Calculated properties

compound; symmetry; theory; volume per atom [Å³/atom]
InGa₂Al₂Sb₅; Cm; r2SCAN; 30.3